Calculated properties

compound, theory, level above the valence edge [eV], barrier to hole capture [eV], log10 of the hole capture coefficient [cm³/s], luminescence energy [eV]
Ba–O pair in GaN, VASP (PBE+U), 0.7840, 0.0689, -7.29, 2.05